Calculated properties

When CoMo [R-3m] is calculated with DFT (PBEsol) (remark: not the ground state), the mean atomic volume is 12.8 Å³ per atom.